Calculated properties

When the polar Pca2₁ phase of HfO2 with 12.5 cat.% Lu and 12.5 cat.% Nb (fully relaxed Hf24Lu4Nb4O64 supercell, one special quasi-random structure) is calculated with LDA (remark: not checked against measurements), the mean optical permittivity is 5.37.